Crystal & Symmetry & Method & Bulk elastic modulus [GPa] \\
\hline
Sr2CdO3 & Immm, No. 71 & DFT (PBEsol) & 104 \\
ZrTa3Al2C2 & P3m1, No. 156 & MACE-MPA-0 (machine-learned potential) & 178 \\